Crystal & Space group & Case & Functional & Remark & Result \\
\hline
cubic In$_{2}$O$_{3}$ & - & N–Zn complex (NO–ZnIn), most favourable atomic arrangement for each defect charge & DFT (r2SCAN) & the supercell may bias an open shell's anisotropy; not checked against measurements & slope of the formation energy with tensile biaxial strain in the (001) plane (charge +2, Fermi level at the valence band top, minimum over orientations) -86 meV/%; slope of the formation energy with tensile biaxial strain in the (001) plane (charge +2, Fermi level at the valence band top, maximum over orientations) 18 meV/%; slope of the formation energy with tensile strain under uniaxial stress along [110] (charge +2, Fermi level at the valence band top, minimum over orientations) -44 meV/%; slope of the formation energy with tensile strain under uniaxial stress along [110] (charge +2, Fermi level at the valence band top, maximum over orientations) 35 meV/% \\
ferroelectric orthorhombic HfO$_{2}$ & - & Mg–Ti complex (MgHf–TiHf), most favourable atomic arrangement for each defect charge & DFT (r2SCAN) & the pair may not be bound; the supercell may bias an open shell's anisotropy; not checked against measurements & slope of the formation energy with tensile biaxial strain in the (001) plane (charge -3, Fermi level at the valence band top) -28 meV/%; slope of the formation energy with tensile strain under uniaxial stress along [100] (charge -3, Fermi level at the valence band top) 41 meV/% \\
monoclinic ZrO$_{2}$ & - & Al–Cl complex (AlZr–ClO), most favourable atomic arrangement for each defect charge & DD-r2SCAN & the supercell may bias an open shell's anisotropy; unreliable, as a carrier is only weakly bound; not checked against measurements & slope of the formation energy with tensile biaxial strain in the (001) plane (charge -1, Fermi level at the valence band top) -5 meV/%; slope of the formation energy with tensile strain under uniaxial stress along [100] (charge -1, Fermi level at the valence band top) -81 meV/% \\
B1 MgO & - & F–Ti complex (FO–TiMg), most favourable atomic arrangement for each defect charge & DD-r2SCAN & the supercell may bias an open shell's anisotropy; a doubtful electronic state; not checked against measurements & slope of the formation energy with tensile biaxial strain in the (001) plane (charge 0, minimum over orientations) -144 meV/%; slope of the formation energy with tensile biaxial strain in the (001) plane (charge 0, maximum over orientations) -96 meV/%; slope of the formation energy with tensile strain under uniaxial stress along [110] (charge 0, minimum over orientations) -67 meV/%; slope of the formation energy with tensile strain under uniaxial stress along [110] (charge 0, maximum over orientations) -45 meV/% \\
α-Al$_{2}$O$_{3}$ & R-3c, No. 167 & La–Zr complex (LaAl–ZrAl), most favourable atomic arrangement for each defect charge & hybrid DFT (HSE06) & the supercell may bias an open shell's anisotropy; not checked against measurements & slope of the formation energy with tensile biaxial strain in the (001) plane (charge -1, Fermi level at the valence band top) -1041 meV/%; slope of the formation energy with tensile strain under uniaxial stress along [100] (charge -1, Fermi level at the valence band top, minimum over orientations) -410 meV/%; slope of the formation energy with tensile strain under uniaxial stress along [100] (charge -1, Fermi level at the valence band top, maximum over orientations) -341 meV/% \\
α-quartz SiO$_{2}$ & - & C–C complex (CO–CO), most favourable atomic arrangement for each defect charge & DFT (r2SCAN) & the supercell may bias an open shell's anisotropy; depends on the cell's size; not checked against measurements & slope of the formation energy with tensile biaxial strain in the (001) plane (charge -1, Fermi level at the valence band top) 33 meV/%; slope of the formation energy with tensile strain under uniaxial stress along [100] (charge -1, Fermi level at the valence band top, minimum over orientations) -50 meV/%; slope of the formation energy with tensile strain under uniaxial stress along [100] (charge -1, Fermi level at the valence band top, maximum over orientations) 68 meV/% \\
cubic Sc$_{2}$O$_{3}$ & - & F–Zr complex (FO–ZrSc), most favourable atomic arrangement for each defect charge & DD-r2SCAN & the supercell may bias an open shell's anisotropy; not checked against measurements & slope of the formation energy with tensile biaxial strain in the (001) plane (charge +1, Fermi level at the valence band top, minimum over orientations) -72 meV/%; slope of the formation energy with tensile biaxial strain in the (001) plane (charge +1, Fermi level at the valence band top, maximum over orientations) -60 meV/%; slope of the formation energy with tensile strain under uniaxial stress along [110] (charge +1, Fermi level at the valence band top, minimum over orientations) -40 meV/%; slope of the formation energy with tensile strain under uniaxial stress along [110] (charge +1, Fermi level at the valence band top, maximum over orientations) -13 meV/% \\
hafnon (HfSiO$_{4}$) & - & Ti–H complex (Ti$_{Hf}$–H$_{i}$), most favourable atomic arrangement for each defect charge & DD-r2SCAN & the supercell may bias an open shell's anisotropy; not checked against measurements & slope of the formation energy with tensile biaxial strain in the (001) plane (charge 0) -13 meV/%; slope of the formation energy with tensile strain under uniaxial stress along [100] (charge 0, minimum over orientations) -30 meV/%; slope of the formation energy with tensile strain under uniaxial stress along [100] (charge 0, maximum over orientations) 18 meV/% \\
cubic calcium fluoride (CaF$_{2}$) & Fm-3m, No. 225 & Y–vacancy complex (YCa–VCa), most favourable atomic arrangement for each defect charge & DFT (r2SCAN) & the supercell may bias an open shell's anisotropy; not checked against measurements & slope of the formation energy with tensile biaxial strain in the (001) plane (charge 0, minimum over orientations) -98 meV/%; slope of the formation energy with tensile biaxial strain in the (001) plane (charge 0, maximum over orientations) -10 meV/%; slope of the formation energy with tensile strain under uniaxial stress along [110] (charge 0, minimum over orientations) -28 meV/%; slope of the formation energy with tensile strain under uniaxial stress along [110] (charge 0, maximum over orientations) -2 meV/% \\
HfZrO4 & Pc & La on Zr's site next to Ta on Hf's site, an ordered alloy, in its lowest form at each charge & DFT (r2SCAN) & the supercell may bias an open shell's anisotropy; not checked against measurements & slope of the formation energy with tensile biaxial strain in the (001) plane (charge -1, Fermi level at the valence band top) -210 meV/%; slope of the formation energy with tensile strain under uniaxial stress along [100] (charge -1, Fermi level at the valence band top) -23 meV/% \\
cubic copper oxide (Cu$_{2}$O) & Pn-3m, No. 224 & Cl–vacancy complex (ClO–VO), most favourable atomic arrangement for each defect charge & HSEsol & the supercell may bias an open shell's anisotropy; not checked against measurements & slope of the formation energy with tensile biaxial strain in the (001) plane (charge 0, minimum over orientations) 7 meV/%; slope of the formation energy with tensile biaxial strain in the (001) plane (charge 0, maximum over orientations) 46 meV/%; slope of the formation energy with tensile strain under uniaxial stress along [110] (charge 0, minimum over orientations) -43 meV/%; slope of the formation energy with tensile strain under uniaxial stress along [110] (charge 0, maximum over orientations) 55 meV/% \\